Simulation summary

Calculations on the surface reaction chd(ads) → cyclo[CH₂CHCHCHCHCH](ads) + H(ads) on Mo(111) (chd: 1,3-cyclohexadiene) with rev-vdW-DF2 (remark: not checked against measurements) yield a reaction energy relative to isolated adsorbed species, without coadsorbate interactions of -0.18 eV. With RPBE//rev-vdW-DF2, we obtain for the reaction Ru(acac)2(CO)2* + O* → Ru(acac)(CO)2* + CH3C(O)2CHC(CH3)O* on Ru(10-15) (acac: acetylacetonate) (remark: this method puts whole depositions too far uphill) a reaction energy relative to isolated adsorbed species, without coadsorbate interactions of -1.50 eV.